Computed values

Within r2SCAN+rVV10, FrCaI3 in P63/mmc is found to have a Ca–I nearest-neighbor distance of 3.10 Å and a Fr–I nearest-neighbor distance of 4.20 Å.
Ca₃Pd₂Ag in Cmmm was studied in DFT-r2SCAN, where its Ca–Pd nearest-neighbor distance equals 3.03 Å and its Ca–Ag nearest-neighbor distance equals 3.09 Å.
Within DFT-r2SCAN, Y2Ir3Al9 in C2/c is found to have an Ir–Al nearest-neighbor distance of 2.55 Å and an Y–Al nearest-neighbor distance of 3.02 Å.
Within r2SCAN+rVV10, Cs2TlAcBr6 in P21/c is found to have an Ac–Br nearest-neighbor distance of 3.02 Å, a Tl–Br nearest-neighbor distance of 3.22 Å and a Cs–Br nearest-neighbor distance of 3.60 Å.
Within DFT-r2SCAN, Zr2CoNi in P-1 is found to have a Co–Ni nearest-neighbor distance of 2.55 Å, a Zr–Co nearest-neighbor distance of 2.56 Å and a Zr–Ni nearest-neighbor distance of 2.59 Å.
Within r2SCAN+rVV10, RbMnPuSe₃ in P2₁/m is found to have a Mn–Se nearest-neighbor distance of 2.47 Å, a Pu–Se nearest-neighbor distance of 2.88 Å and a Rb–Se nearest-neighbor distance of 3.44 Å.
Rb₂TcBr₄F₂ in C2/m was studied in r2SCAN+rVV10, where its Tc–F nearest-neighbor distance equals 1.94 Å, its Tc–Br nearest-neighbor distance equals 2.52 Å and its Rb–F nearest-neighbor distance equals 2.83 Å.
Within DFT-r2SCAN, ordered Ba₀.₇₅Ca₀.₂₅B₆ in P4/mmm is found to have a smallest boron–boron separation d_min of 1.67 Å, a Ca–B nearest-neighbor distance of 3.08 Å and a Ba–B nearest-neighbor distance of 3.12 Å.
Within DFT-r2SCAN, Rb₃CdZn₂F₉ in P3̄m1 is found to have a Zn–F nearest-neighbor distance of 2.03 Å, a Cd–F nearest-neighbor distance of 2.22 Å and a Rb–F nearest-neighbor distance of 2.95 Å.
Within DFT-r2SCAN, Ta₂MnFe in P4/mmm is found to have a Ta–Mn nearest-neighbor distance of 2.64 Å and a Ta–Fe nearest-neighbor distance of 2.65 Å.
Er₂Al₃Ge₄ in Cmce was studied in DFT-r2SCAN, where its Al–Ge nearest-neighbor distance equals 2.50 Å and its Er–Ge nearest-neighbor distance equals 3.03 Å.
Within DFT-r2SCAN, KBa₂AcF₈ in I4̄m2 is found to have an Ac–F nearest-neighbor distance of 2.53 Å, a Ba–F nearest-neighbor distance of 2.67 Å and a K–F nearest-neighbor distance of 2.74 Å.
La₃Rh₂Cu₂Si₄ in Immm was studied in DFT-r2SCAN, where its Cu–Si nearest-neighbor distance equals 2.38 Å, its Rh–Si nearest-neighbor distance equals 2.43 Å, its La–Si nearest-neighbor distance equals 3.17 Å and its La–Cu nearest-neighbor distance equals 3.18 Å.
Within DFT-r2SCAN, Ti₂FeRh₉ in P4/mmm is found to have a Fe–Rh nearest-neighbor distance of 2.67 Å, a smallest rhodium–rhodium separation d_min of 2.67 Å and a Ti–Rh nearest-neighbor distance of 2.69 Å.
NiGa₂S₄ in C2 was studied in DFT-r2SCAN, where its Ni–S nearest-neighbor distance equals 2.26 Å and its Ga–S nearest-neighbor distance equals 2.28 Å.
Rb₂PtBr₂Cl₄ in I4/mmm was studied in r2SCAN+rVV10, where its Pt–Cl nearest-neighbor distance equals 2.33 Å, its Pt–Br nearest-neighbor distance equals 2.48 Å and its Rb–Cl nearest-neighbor distance equals 3.53 Å.